First-principles data

Q: What does PBEsol ΔSCF on r²SCAN+rVV10 geometries give for a surface Si atom (bonded to 3 Co and 2 Si, and to N and Sn of the adsorbate; 0.1 Å above the adsorbate-free surface's top heavy atom) beside intact adsorbed Sn(NMe2)4 on adsorbate-free (111) surface of CoSi$_{2}$ with Si/Co/Si as its top three atomic layers (at a coverage of 0.91/nm²) (remark: its lab check passed, but had no case like this; partly dissociated, with a bond stretched by over 18%; at best metastable, as a reacted form is lower)?
A: The Si 2p3/2 BE (vs. E$_{F}$, one-point calibration to experiment) is 99.68 eV and the Si 2p3/2 BE shift from the substrate signal is 0.10 eV.

Task: estimate the LAK on r²SCAN geometries result for a Zn atom (bonded to 4 O; 3.98 Å from the defect) at interstitial H (charge -1; as H on metal; nearest metals Zn at 1.6 Å, Zn at 1.8 Å, Ga at 2.8 Å, Ga at 2.9 Å and Ga at 3.1 Å) in amorphous oxide of Ga and Zn in the atomic ratio 1:2 (remark: such values missed their lab check; a learned potential made the glass; usually not the lowest form at this charge).
Answer: electric quadrupole interaction constant C_Q(⁶⁷Zn) 23.8 MHz

Task: estimate the ωB97M-V//ωB97X-D3(BJ) result for the gas-phase dissociation SnH(OMe)⁺ → SnH⁺ + OCH3 (remark: not checked against measurements).
Answer: energy change on dissociation at 0 K 1.90 eV

Task: estimate the DD-PBE0 on HSE06 geometries result for Ti$_{Hf}$ in hafnium zirconate (HfZrO$_{4}$) in Pc, #7 (spin-1/2 center of approximate C1 symmetry in the +1 charge state, polar o-phase, Hf and Zr ordered on alternate (001) planes) (remark: a lower, rearranged state exists).
Answer: integrated spin density summed over all Hf sites -0.01 electrons, integrated spin density summed over all O sites 1.06 electrons, integrated spin density summed over all Ti sites -0.04 electrons and integrated spin density summed over all Zr sites -0.01 electrons

Q: What does ωB97M-V//PBE0-D3(BJ) give for the gas-phase reaction TiH(OtBu)3 → Ti(OtBu)2 + tBuOH (remark: not checked against measurements; the saddle lies below the separated products; the program warned about an electronic state; the products need a change of spin)?
A: The one-step activation enthalpy at 298 K is 232.2 kJ/mol, the activation Gibbs energy ΔG‡ at 298 K and 1 bar for a single step is 226 kJ/mol, the activation Gibbs energy ΔG‡ at 500 K and 1 bar for a single step is 221 kJ/mol and the activation Gibbs energy ΔG‡ at 700 K and 1 bar for a single step is 218 kJ/mol.

Q: What does transition-state theory on ωB97M-V//r²SCAN+rVV10 give for the reaction [C6H4N3]* + Mo(CO)6 → [C6H4N3]Mo(CO)5* + CO at a full inhibitor layer of benzotriazole (bound by benzotriazole + OH* → C6H4N3* + H2O; 3.6 per nm²), less one molecule per cell, on a-Al$_{2}$O$_{3}$ with a surface OH coverage of 7.2 per nm² (1.11 nm² periodic slab, gas held at 10 Pa) (remark: not checked against measurements; an unconfirmed saddle; one patch of a glass that a learned potential made; the slab has a lower form; with estimated vibrations)?
A: The Arrhenius activation energy at 250 °C, relative to the adsorbed state is 1.34 eV, the log10 of the forward rate constant from the adsorbed state (s⁻¹) at 250 °C is -0.6, the common logarithm of the rate coefficient for the reverse process (per second) at 250 °C is 3.3 and the log10 of the reactive uptake coefficient at 250 °C is -10.7.

Task: estimate the CCSD(T)//ωB97X-D3(BJ) result for the gas-phase dissociative electron attachment e⁻ + EtNH2 → C2H5 + NH2⁻ (parent molecule: ethylamine) (remark: not checked against measurements).
Answer: thermochemical threshold E$_{th}$(0 K) 2.84 eV

Q: What does r2SCAN give for triplatinum tetroxide (Pt$_{3}$O$_{4}$) in Pm-3n, #223 (DFT-r2SCAN optimised crystal structure)?
A: The ρ₀λ figure of merit in the constant-mean-free-path approximation is 16.7 ×10⁻¹⁶ Ω m².

Q: What does harmonic transition-state theory on rev-vdW-DF2 give for the reaction CH2C(O)O* → CH2* + CO2* on Mo(111) (remark: this method missed its lab check on barriers)?
A: The log10 k$_{fwd}$ (s⁻¹) at 200 °C is 1.3, the log10 k$_{fwd}$ (s⁻¹) at 300 °C is 3.5, the log10 k$_{fwd}$ (s⁻¹) at 400 °C is 5.0 and the log10 of the reverse reaction rate per site in s⁻¹ at unit coverages and 300 °C is 4.4.

Task: estimate the transition-state theory on rev-vdW-DF2//r²SCAN+rVV10 result for tricarbonyl(trimethylenemethane)ruthenium adsorbed on a full inhibitor layer of trimethoxy(propyl)silane (bound by Si(nPr)(OMe)3 + H* → SiC5H13O2* + CH4O; 2.8 per nm²), less one molecule per cell, on a-SiO$_{2}$ with a surface OH coverage of 4.1 per nm² (1.45 nm² supercell) (remark: not checked against measurements; one patch of a glass that a learned potential made; the slab has a lower form; with estimated vibrations).
Answer: Arrhenius E$_{a}$ for molecular desorption at 250 °C 0.66 eV, log10 of the first-order rate constant for molecular desorption in s⁻¹ at 150 °C 9.7, log10 of the first-order rate constant for molecular desorption in s⁻¹ at 250 °C 11.2 and log10 of the first-order rate constant for molecular desorption in s⁻¹ at 350 °C 12.2

Q: What does HSE06 give for Mg on Zr's site in ZrO2 in Pca21 (with the pure elements as reservoirs) (remark: a hybrid suits this metal reservoir poorly; not checked against measurements)?
A: The midgap formation energy is 4.38 eV, the thermodynamically stable charge state at E$_{F}$ = E$_{VBM}$ + E$_{g}$/2 is -2 e, the energy of formation for net charge 0 with the electron chemical potential at the VBM is 7.08 eV and the energy of formation for net charge -2 with the electron chemical potential at the VBM is 9.90 eV.

Q: What does r²SCAN+rVV10 give for pseudomorphic W on a WSe$_{2}$ monolayer?
A: The lower in-plane principal strain of the pseudomorphic layer, reference its own bcc (110) (tensile +) is 4.4 %, the ε$_{max}$, principal misfit strain referenced to the film's own bcc (110) (tensile positive) is 27.8 % and the biaxial misfit strain relative to fcc (111) at equal atomic volume (tensile positive) is 17.1 %.

Q: What does r²SCAN+rVV10 give for wurtzite ZnO with Mg on 66.7% of the cation sites ((0001) film at -1% biaxial strain, one quasi-random Mg32Zn16O48 cell) (remark: this method missed its lab check)?
A: The ε$_{∞}$ perpendicular to c is 3.17 and the electronic contribution-only relative permittivity ε$_{∞}$,33, 3 ∥ c is 3.25.

Task: estimate the PBEsol result for nickel monoaluminide (NiAl) in Pm-3m, #221 (fully relaxed (110)[1-11] shear deformation) (remark: not checked against measurements).
Answer: γ$_{eng}$ at τ$_{peak}$ 33.9 %

Q: What does LAK ΔSCF on r²SCAN geometries give for an In atom (neighbours O at 2.08, 2.15, 2.19, 2.21, 2.24 and 2.39 Å; nearest metal In at 3.18 Å; 3.15 Å from the defect) at interstitial H (charge +1; as a hydroxyl; nearest metals Ga at 2.3 Å, Ga at 2.3 Å, Ga at 2.5 Å, Ga at 2.9 Å and In at 3.2 Å) in amorphous oxide of In and Ga in the atomic ratio 1:1 (remark: not checked against measurements; a learned potential made the glass; without the cell's charged background, about 0.2 eV higher per unit of positive charge)?
A: The In 3d core-level binding energy shift relative to the In average in the defect-free film is 0.03 eV.

Task: estimate the PBE0-D3(BJ)//ωB97X-D3(BJ) result for the gas-phase dissociation ZnEt(NEt2) → Zn(NEt2) + C2H5 (remark: not checked against measurements).
Answer: dissociation energy at 0 K 2.90 eV